## Au6CeSr2Ge6 (Fmmm)
PBEsol results
average distance from Sr to its 16 nearest neighbors: 3.415 Å